Calculated properties

Calculations on Ag1 In1 Sn1 (I4mm) with DFT (PBEsol) (remark: without LO-TO splitting) yield a highest zone-center phonon frequency of 112 cm⁻¹.